DFT results

Within DD-RSH-CAM, aluminum replacing titanium (Al_Ti) in TiGeO4 (space group Cmmm) (remark: further charges may be stable) is found to have a trap level Et − Ev (0/-1) of 1.07 eV and a trap depth Ec − Et (0/-1) of 2.82 eV.
Within HSE, an oxygen–germanium defect pair (O_i–Ge_Si) in beta-silicon nitride (space group P63/m) (remark: the host may rearrange around Ge_Si–O_i(-2); the host may rearrange around O_i(-2)) is found to have a pairing energy (Ge_Si^0 + O_i^-2 → (Ge_Si–O_i)^-2, positive means attraction) of 0.17 eV.
A (013)-oriented surface of kukharenkoite-(La) (Ba2La(CO3)3F) (outermost layer F, subsurface 4 O) was studied in r²SCAN, where its E_surf equals 0.44 J/m².
Within r²SCAN, the (101) strontium scandate surface (space group Pnma) (outermost layer O, subsurface ScO, a half-occupied layer of O and SrO, from the bulk band edges) is found to have an E_vac − E_CBM of 2.61 eV.
The hydrogen interstitial (H_i) in CaTi2O5 (space group Pbam) was studied in r²SCAN with HSE06 band edges, where its trap level Et − Ev (+1/0) equals 3.69 eV, its trap depth Ec − Et (+1/0) equals 0.60 eV, its trap level Et − Ev (0/-1) equals 3.79 eV and its trap depth Ec − Et (0/-1) equals 0.50 eV.
Within HSE, the (010) chromium pentafluoride surface (space group Pbcm) (outermost layer 2 F, subsurface F and Cr, from the bulk band edges) is found to have an E_vac − E_CBM of 7.89 eV.
The (102) surface of HgBeTe2 (space group I-42d) (ending in Te over Hg2Be2Te2) was studied in r²SCAN+rVV10, where its isotropic surface stress f (tensile positive) equals 0.3 N/m.
The (10-11) surface of Zn2GaCr3Te8 (space group R-3m) (ending in half a plane of Cr over Zn) was studied in r²SCAN+rVV10, where its isotropic surface stress f (tensile positive) equals -0.1 N/m.
Within r²SCAN with HSE06 band edges, interstitial Se in CdBeSe2 (space group Pna21) is found to have a ZPL energy for electron capture by the +1 charge state of 2.29 eV, an E_rel (e⁻ capture at q = +1) of 0.54 eV, an Eem (radiative e⁻ capture, initial charge +1) of 1.75 eV and an emission linewidth at 300 K for electron capture by the +1 charge state of 0.41 eV.
The (10-10) surface of KLaFe(CN)6 (space group P-31c) (ending in 2 N over KLaN2, from the bulk band edges) was studied in HSE, where its E_vac − E_CBM equals 1.29 eV.
Within r²SCAN, the (103) ThCr2Si2-type BaCo2As2 surface (outermost layer Co, subsurface As) is found to have an isotropic surface stress f (tensile positive) of -0.4 N/m.
the (011) BaSnS3 surface (space group Pnma) (outermost layer S, subsurface Sn) was studied in r²SCAN+rVV10, where its position of filled surface states above the valence band edge equals 0.22 eV and its isotropic surface stress f (tensile positive) equals 0.5 N/m.